Calculated properties

Task: estimate the PET-OMat-S (machine-learned potential) result for Y4PdAu2Zn (space group R-3m, no. 166) (+1% uniaxial strain along [11-20]).
Answer: E(ε) − E(0) 0.529 meV per atom and longitudinal stress in uniaxial tension (+) or compression (−) 0.744 GPa

Q: What does SevenNet-0 (machine-learned potential) give for Rb3NiO2 (space group P4_2/mnm, no. 136) (+0.75% uniaxial strain along [110])?
A: The E(ε) − E(0) is 0.181 meV per atom and the longitudinal stress in uniaxial tension (+) or compression (−) is 0.301 GPa.

Q: What does PET-OMat-S (machine-learned potential) give for V3PdCu (space group I4mm, no. 107) (-3% biaxial strain in the (001) plane)?
A: The E(ε) − E(0) is 14.92 meV per atom and the mean in-plane stress (negative in compression) is -5.626 GPa.

Q: What does r2SCAN give for Mn3P (space group I-4, no. 82) (+1.6% uniaxial strain along [001]) (remark: doubtful)?
A: The E(ε) − E(0) is 2.053 meV per atom and the longitudinal stress in uniaxial tension (+) or compression (−) is 3.100 GPa.